DFT results

PBE run on ZrBeB (P-6m2, no. 187) finished: theoretical band gap = 0.00 eV
r²SCAN+rVV10 run on SrBiSnI4 (R-3m) finished: formation energy = -1.03 eV/atom